Q: What does DFT (PBE) give for hexagonal Li₂AuP in P6₃/mmc, no. 194 (biaxial ε_∥ = +1.2%, (0001) plane)?
A: The calculated E_g is 0.0 eV.

Task: estimate the PBE+D3(BJ) result for monoclinic ordered W₀.₅Mo₀.₅S₀.₅Se₁.₅ in Cm, no. 8 (+5.4% shear deformation between [010] and [100]).
Answer: average nearest-neighbour interatomic distance 2.463 Å, minimum first-shell distance around Se 2.519 Å and maximum first-shell Se–neighbour separation r_max 2.539 Å

Task: estimate the GFN1-xTB (tight binding) result for tetragonal W₇Nb in P4̄m2, no. 115 (-0.8% strain applied along the [100] axis).
Answer: strain energy per atom 2.263 meV per atom and uniaxial stress (+ tensile, − compressive) -5.435 GPa

Task: estimate the PBE+D3(BJ) result for trigonal ordered MoS₀.₅SeTe₀.₅ in P3m1, no. 156 (biaxial ε_∥ = -0.75%, (0001) plane).
Answer: calculated lowest direct bandgap 1.342 eV

Q: What does r2SCAN meta-GGA give for rhombohedral ordered Ta₀.₂Nb₀.₈N in R3̄m, no. 166?
A: The calculated E_g is 0.0 eV.

Task: estimate the rev-vdW-DF2 result for PdPt3GeSi3 in Pm.
Answer: calculated E_g 0.0 eV

Q: What does PET-OMat-S+D3(BJ) (machine-learned potential) give for orthorhombic ordered Ta₀.₅Nb₀.₅P in Imm2, no. 44 (biaxial ε_∥ = +1%, (100) plane) (remark: without LO-TO splitting)?
A: The highest optical phonon frequency at Γ is 393 cm^-1.

Q: What does MACE-MPA-0 (machine-learned potential) give for orthorhombic AlBAs₂ in I2₁2₁2₁, no. 24 (-3% strain applied along the [001] axis)?
A: The V/N is 18 Å³ per atom.